DFT results

1. PtSe [#131]: DFT (r2SCAN) shear modulus 25 GPa, Young's modulus 71 GPa
2. BaSrLaBiO6 [P-1]: r2SCAN+rVV10 shear modulus 51 GPa, Young's modulus 134 GPa
3. Sr3MgIn [#63]: DFT-LDA shear modulus 16 GPa, Young's modulus 39 GPa
4. NaZnAl [#62]: DFT (PBEsol) shear modulus 26 GPa, Young's modulus 65 GPa
5. PaV3O6 [#146]: DFT (r2SCAN) shear modulus 68 GPa, Young's modulus 180 GPa
6. Nd5Pb2Sn2 [Cmce]: DFT (r2SCAN) shear modulus 26 GPa, Young's modulus 66 GPa
7. TaNbSe [#129]: r2SCAN+rVV10 shear modulus 53 GPa, Young's modulus 132 GPa
8. ordered CdTe0.75S0.25 [#160]: DFT (r2SCAN) shear modulus 14 GPa, Young's modulus 39 GPa
9. AlTi2V2N3 [#194]: DFT (PBEsol) shear modulus 151 GPa, Young's modulus 372 GPa
10. CrTiO4(SO4) [#143]: r2SCAN+U shear modulus 22 GPa, Young's modulus 50 GPa
11. Cd4Te3Se [Pmm2]: DFT (r2SCAN) shear modulus 14 GPa, Young's modulus 39 GPa
12. CaCuMg30O32 [#123]: r2SCAN+U shear modulus 124 GPa, Young's modulus 298 GPa
13. SmCuAl [#189]: DFT (r2SCAN) shear modulus 38 GPa, Young's modulus 99 GPa
14. CrFeP [Pnma]: DFT (r2SCAN) shear modulus 145 GPa, Young's modulus 344 GPa
15. Ti3SnC2 MAX phase [P63/mmc]: DFT (r2SCAN) shear modulus 123 GPa, Young's modulus 297 GPa [measured: Young's modulus 245 GPa (312 MAX phase, 298 K, mean over grain orientations, nanoindentation)]
16. ScMg2Ni [#139]: DFT (r2SCAN) shear modulus 27 GPa, Young's modulus 70 GPa
17. SbTe2Se6 [P-1]: r2SCAN+rVV10 shear modulus 6 GPa, Young's modulus 17 GPa
18. TlGaTe2 [I4/mcm]: DFT (r2SCAN) shear modulus 14 GPa, Young's modulus 36 GPa
19. YCo12B6 [#166]: DFT (r2SCAN) shear modulus 118 GPa, Young's modulus 298 GPa
20. SrPd2Ag3 [#191]: DFT (r2SCAN) shear modulus 37 GPa, Young's modulus 98 GPa
21. Ba2ThO4 [Pbam]: DFT (r2SCAN) shear modulus 39 GPa, Young's modulus 102 GPa
22. Bi2Ge3O9 [#176]: r2SCAN+rVV10 shear modulus 37 GPa, Young's modulus 91 GPa
23. Zr2Ag [I4/mmm]: DFT (r2SCAN) shear modulus 42 GPa, Young's modulus 111 GPa
24. anti-PbCl2-type rubidium sulfide: DFT (r2SCAN) shear modulus 7 GPa, Young's modulus 19 GPa